Computed values

Compound & Space group & Method & Al$_5$NAs$_3$Sb–Al$_5$NP$_3$Sb mixing energy (Cm endmembers as reference) [meV/atom] \\
\hline
Al5NAs2PSb & Cm & vdW-DF-C09 & -1.404 \\